Simulation summary

crystal & symmetry & system & theory & average volume per atom [A^3/atom] \\
\hline
LaY3 & Pm-3m & - & DFT (LDA) & 30.4 \\
Mo4Ag & I4/m & - & r2SCAN+SOC & 16.0 \\
cubic CaNaK2F6 & Fm-3m & external pressure of 6 GPa & PET-MAD-S 1.6 (machine-learned potential) & 14.8 \\
ScTiB4 & P6/mmm & - & rev-vdW-DF2 & 9.2 \\
In2N & I41/amd & - & DFT-PBEsol & 17.4 \\
orthorhombic AlAu2 & Cmmm & - & PET-MAD-S 1.6 (machine-learned potential) & 16.6 \\
Li2ClI & I-42d & +1.5% biaxial strain in the (001) plane & PET-OMat-S+D3(BJ) (machine-learned potential) & 24.9 \\
LaSAt & C2/m & - & HSE06+D3(BJ) & 34.4 \\